Re at the Mg position (ReMg) in AlB2-type magnesium diboride (on 1 of 24 sublattice sites) was studied in AM05, where its N(E) within ~0.4 eV of EF equals 0.226 states/eV per atom. A neutral vacant S site (VS) (site 1 of 3) in Ag3TeS3 [P2_1/m, monoclinic] (periodic cell with 28 atoms) was studied in r2SCAN meta-GGA, where its N(E) within ~0.4 eV of EF equals 0.314 states/eV per atom. Ir3V [Pm-3m, cubic] was studied in DFT (PBEsol), where its N(E) within ~0.4 eV of EF equals 0.674 states/eV per atom. Within HISS, As at the Sn position (AsSn) in Sn2Pd9Hf [P4/mmm, tetragonal] (on 1 of 4 sublattice sites) is found to have a N(E) within ~0.4 eV of EF of 0.217 states/eV per atom. Pb at the Ti position (PbTi) (site 1 of 2) in MoNbTi6C4 [R3m, rhombohedral] (on 1 of 12 sublattice sites) was studied in HSE03, where its N(E) within ~0.4 eV of EF equals 0.523 states/eV per atom. Within r2SCAN meta-GGA, neutral interstitial Hf (Hf_i) in Ga2Hf5N3 [R-3m, rhombohedral] (periodic cell with 40 atoms) is found to have a N(E) within ~0.4 eV of EF of 0.356 states/eV per atom. Within DFT (PBEsol), F substituting for B in TiB [Pnma] (1 in 16) is found to have a N(E) within ~0.4 eV of EF of 0.531 states/eV per atom. In6Pt4Ba [P-6m2, hexagonal] was studied in DFT (PBEsol), where its N(E) within ~0.4 eV of EF equals 0.352 states/eV per atom. A neutral vacant Sr site (VSr) (8-fold site) in In2Sr8P [P-1, triclinic] (periodic cell with 33 atoms) was studied in r2SCAN meta-GGA, where its N(E) within ~0.4 eV of EF equals 0.804 states/eV per atom. Ag2Cu4O7F [C2] (far pair) was studied in HSE06 hybrid DFT, where its N(E) within ~0.4 eV of EF equals 0.256 states/eV per atom. Within r²SCAN+rVV10, neutral interstitial Se (Se_i) in Mo3TiSe5Te3 [P1, triclinic] (periodic cell with 24 atoms) is found to have a N(E) within ~0.4 eV of EF of 0.348 states/eV per atom. A neutral vacant Ir site (VIr) (site 2 of 3) in ordered IrGa0.2Al0.8 [P4/mmm, tetragonal] (periodic cell with 40 atoms) was studied in HSE06 hybrid DFT, where its N(E) within ~0.4 eV of EF equals 0.144 states/eV per atom. Within DFT-LDA, Mo3TaSe2S4Te2 [Cm, monoclinic] is found to have a N(E) within ~0.4 eV of EF of 0.316 states/eV per atom. HfMoGe [Pnma] was studied in vdW-DF2, where its N(E) within ~0.4 eV of EF equals 0.467 states/eV per atom. B at the C position (BC) (next to 6 Ti) in Mo2Ti2C3 [R-3m, rhombohedral] (on 1 of 12 sublattice sites) was studied in HSE06 hybrid DFT, where its N(E) within ~0.4 eV of EF equals 0.244 states/eV per atom. Ni substituting for Pt (site 2 of 5) in VPt12Zn3 [P4/mmm] (4.17% Ni) was studied in N12, where its N(E) within ~0.4 eV of EF equals 0.845 states/eV per atom.